First-principles data

Compound & System & Theory & Remark & Core-level Mg 2p3/2 binding energy (from the vacuum level of the adsorbate-free surface, calibrated to one measured line) [eV] \\
\hline
fluorinated MgO(111), with 13.1 bridging F per nm² & surface Mg atom (bonded to 3 F and 2 O, and to O of the adsorbate; 0.6 Å below the adsorbate-free surface's top heavy atom; one of 3 alike) beside adsorbed atomic O, coverage 1.09 per nm² & PBEsol ΔSCF on r²SCAN+rVV10 geometries & its lab check passed, but had no case like this; its calibration, in a metal, may not carry over; a bond of the surface opens & 56.67 \\
Si(100)-(2×1), with one OH and one H on each dimer, and every OH on the same side of the row & Mg atom (bonded to 10 C, and to O of the surface) of intact adsorbed MgCp2, coverage 0.85 per nm² & HSE06 ΔSCF on r²SCAN+rVV10 geometries & its lab check passed, but had no case like this; its calibration, in a metal, may not carry over & 55.42 \\